Calculated properties

* Zr2Hf2O in P4/mmm, He at an interstitial site (He(i)): r2SCAN meta-GGA change in total magnetic moment of the cell on adding one He atom 0.00 μ_B
* Pt6Ca2Ge in C2/m, He at an interstitial site (He(i)): r2SCAN meta-GGA change in total magnetic moment of the cell on adding one He atom 0.00 μ_B
* Ga2Sc in Imma, He at an interstitial site (He(i)): r2SCAN meta-GGA change in total magnetic moment of the cell on adding one He atom 0.00 μ_B
* B1 CaSe, He at an interstitial site (He(i)): r2SCAN meta-GGA change in total magnetic moment of the cell on adding one He atom 0.00 μ_B
* Cu4CaP2 in P42/mnm, He at an interstitial site (He(i)): r2SCAN meta-GGA change in total magnetic moment of the cell on adding one He atom 0.00 μ_B
* Al2NiCa in Cmcm, He at an interstitial site (He(i)): r2SCAN meta-GGA change in total magnetic moment of the cell on adding one He atom 0.00 μ_B
* Zr4HfN in C2/c, He at an interstitial site (He(i)): r2SCAN meta-GGA change in total magnetic moment of the cell on adding one He atom 0.00 μ_B
* A15 RhNb3, He at an interstitial site (He(i)): r2SCAN meta-GGA change in total magnetic moment of the cell on adding one He atom 0.00 μ_B
* Pt2Y3Ge3 in Cmcm, He at an interstitial site (He(i)): r2SCAN meta-GGA change in total magnetic moment of the cell on adding one He atom 0.00 μ_B
* fluorite-type GdH2, He at an interstitial site (He(i)): r2SCAN meta-GGA change in total magnetic moment of the cell on adding one He atom 0.00 μ_B
* Al2NiSr in Cmcm, He at an interstitial site (He(i)): r2SCAN meta-GGA change in total magnetic moment of the cell on adding one He atom 0.00 μ_B
* Sc3Pt7Si4 in C2/m, interstitial He: r2SCAN meta-GGA change in total magnetic moment of the cell on adding one He atom 0.00 μ_B
* VTi5C4 in C2/m, He at an interstitial site (He(i)): r2SCAN meta-GGA change in total magnetic moment of the cell on adding one He atom 0.75 μ_B
* Mg5Rh3 in I4/mmm, interstitial He: r2SCAN meta-GGA change in total magnetic moment of the cell on adding one He atom 0.00 μ_B
* HfP2 in Pnma, interstitial He: r2SCAN meta-GGA change in total magnetic moment of the cell on adding one He atom 0.00 μ_B
* Al2NiTi3C in Fd-3m, He at an interstitial site (He(i)): r2SCAN meta-GGA change in total magnetic moment of the cell on adding one He atom 0.00 μ_B
* α-Fe2O3, He at an interstitial site (He(i)): r2SCAN meta-GGA change in total magnetic moment of the cell on adding one He atom 0.00 μ_B
* Y3Au2Ga3 in Cmcm, interstitial He: r2SCAN meta-GGA change in total magnetic moment of the cell on adding one He atom 0.00 μ_B
* IrZrHf2N in Cmcm, He at an interstitial site (He(i)): r2SCAN meta-GGA change in total magnetic moment of the cell on adding one He atom 0.00 μ_B
* Al3Zr5N in P63/mcm, He at an interstitial site (He(i)): r2SCAN meta-GGA change in total magnetic moment of the cell on adding one He atom 0.00 μ_B
* Ru12Th2P7 in P-6, He at an interstitial site (He(i)): r2SCAN meta-GGA change in total magnetic moment of the cell on adding one He atom 0.00 μ_B